Computed values

DFT-PBEsol gives tetragonal Zn8PdPt [No. 83] an atomic volume of 13.7 Å³/atom.
DFT-PBEsol predicts that orthorhombic SnGe2Si5 [No. 25] (biaxially strained by -1.2% in the (100) plane) has a strain energy of 3.580 meV/atom and a half-trace of the in-plane stress tensor (compression negative) of -2.010 GPa.
r²SCAN+D3(BJ) gives trigonal Pt5Se6Te4 [No. 156] (0.5 GPa) a DOS near EF (about ±0.4 eV) of 0.305 states/eV per atom.
PET-OMAD-S (machine-learned potential) predicts that tetragonal In5P3Sb2 [No. 119] has a B0 of 54 GPa.